{"formula": "a regular Si atom (as a self-trapping site) near the interface of HfO2/SiO2 on Si(001)", "case": "2.5 Å into the amorphous SiO2 from interface 4, the lower (001) face of Si against SiO2, at a site bonded to 4 O", "xc": "TASK", "remark": "one site in one model; shallow levels aren't counted", "charge state stable for all Fermi levels in the Si band gap [e]": 0.00}
{"formula": "Ga on Si's site near the interface of SiO2 on Si(001) (model 3)", "case": "1.6 Å into the amorphous SiO2 from interface 2, at a site bonded to 4 O", "xc": "TASK", "remark": "one site in one model; shallow levels aren't counted", "charge state stable for all Fermi levels in the Si band gap [e]": -1}
{"formula": "N_2O≡B in place of N_2O≡Si• near the interface of Si2N2O on Si(001)", "case": "3.5 Å into the amorphous Si2N2O from interface 1", "xc": "hybrid DFT (HSE06)", "remark": "one site in one model; shallow levels aren't counted", "charge state stable for all Fermi levels in the Si band gap [e]": 0.00}